[r²SCAN+D3(BJ)] SnHfSSe3 in Cm, #8: lowest zone-center optical phonon frequency (negative if imaginary) = 20.11 cm^-1